Computed values

- B1 SrSe: r2SCAN+rVV10 (remark: without LO-TO splitting) highest phonon wavenumber at q = 0 (without LO–TO splitting) 141 cm-1; vs measured: zone-centre TO phonon 141 cm⁻¹
- RhGaSr3O6 in R-3c: DFT-r2SCAN electronic part of the relative permittivity (ε_el) 4.44, ε_ionic 9.01, refractive index 2.11, birefringence 0.214, sub-bandgap reflectance 0.127, electronic polarizability 18.6 Å³ per formula unit